Calculated properties

We ran LDA on Ge1 Sn1 (P3m1) (+2% equibiaxial strain in (0001)) and found that its mean atomic volume is 29.0 Å³/atom.